DFT results

r²SCAN gives interstitial N paired with Si substituting for Al in Al (space group #225) (108-atom host supercell, defects separated by 1.78 Å, no host atom adjacent to both, 3 aluminum atoms next to the nitrogen) a V<sub>rel</sub>(pair) − ΣV_rel(isolated defects) of -1.5 Å3, a largest shift in position of any host atom of 0.11 Å, a QTAIM atomic charge q(Si) of -0.67 e, a nearest Si–Al separation of 2.69 Å, an offset Δr(Si) from the lattice site of 0.18 Å and a QTAIM atomic charge q(N) of -2.44 e.